Simulation summary

When Si3Ge (space group P-4m2) in which Mn replaces 6.25% of the Ge atoms (7.5×10²⁰ cm⁻³) (ordered-alloy model without spin-orbit coupling, periodic arrangement of neutral dopant atoms, undoped bulk r2SCAN cell dimensions) is calculated with r2SCAN (remark: not checked against measurements; the valence band edge is ill-defined), the calculated Mn d in-gap level position (majority spin, mean) relative to the valence band maximum is 0.38 eV, the calculated low-energy edge of the majority-spin manganese d level in the forbidden gap, referenced to the valence band top is 0.18 eV, the calculated top of the majority-spin-channel Mn d defect band in the gap, referenced to the VBM is 0.70 eV, the occupation of the in-gap Mn d level in the majority-spin channel is 3.0 % and the percentage of the majority-spin Mn d level in the gap residing on Mn is 28 %.